Task: estimate the r2SCAN on r2SCAN+rVV10 geometries result for an O atom (in O3; bonded to O, and to Si of the surface) of reacted O3 (turned into CH3O3 (with CH3 from the slab, on Si)) on CH3-terminated α-cristobalite SiO2(101) (4.9 Si-CH3/nm²) (coverage 0.61 per nm²) (remark: other products may be lower; less sure, as electrons probably drifted into a level that the hole pulls down).
Answer: O Bader charge (core-hole state, incl. hole charge) -0.48 e and screening electrons gained by the adsorbate with the core hole (Bader count, which overstates charge transfer) 0.32

Task: estimate the r²SCAN result for a Hf vacancy paired with a H interstitial in monoclinic hafnia (#14) (charge -1).
Answer: q_Bader(O) for one atom 1.5 Å from the defect center -1.33 e, q_Bader(O) for one atom 2.1 Å from the defect center -1.30 e, average partial charge from Bader analysis of 2 oxygen atoms 2.2 Å away from the defect center -0.71 e, q_Bader(O) for one atom 2.4 Å from the defect center -1.29 e, q_Bader(O) for one atom 2.8 Å from the defect center -1.29 e and q_Bader(O) for one atom 3.0 Å from the defect center -1.29 e

Task: estimate the r2SCAN on r2SCAN+rVV10 geometries result for an O atom (in C2F3O2; bonded to C, and to Al of the surface) of the adsorbed product of the step OH* + CF3COOH → O2CCF3* + H2O on hydroxylated α-Al2O3(0001), with 15.3 bridging OH per nm² (coverage 0.73 per nm²) (remark: the product may have lower forms).
Answer: Bader atomic charge q(O) in the electronic ground state -1.35 e, O Bader charge (core-hole state, incl. hole charge) -0.78 e and screening electrons gained by the adsorbate with the core hole (Bader count, which overstates charge transfer) 0.14